4H-SiC (P63mc), Mg on Si's site next to interstitial C, 4H polytype, charge -1, spin 1/2, on the quasi-cubic site of Si, about Cs symmetry, nucleus: Si with 4 C at 1.78 to 1.87 Å, 1.78 Å from the atom with the most spin, mean of 2 alike | DD-PBE0 on HSE06 geometries (remark: the isotropic part lacks core polarization) | isotropic ²⁹Si hyperfine coupling a: -88.7 MHz | axial ²⁹Si hyperfine coupling b (A∥ = a + 2b): -11.0 MHz